DFT results

Q: What does PBEsol give for a sulfur dopant on a phosphorus site (site 1 of 2) in Y5HfP6 (space group C2/m) (1 in every 18 substituted) (remark: doubtful: the average over energy may be far from the value at the Fermi level itself, and can even change the other way)?
A: The density of states within about 0.4 eV of the Fermi energy is 0.209 states/eV per atom.

Task: estimate the PBEsol result for a zirconium dopant on a strontium site in SrZn5 (space group P6/mmm) (1 in every 6 substituted).
Answer: density of states within about 0.4 eV of the Fermi energy 0.380 states/eV per atom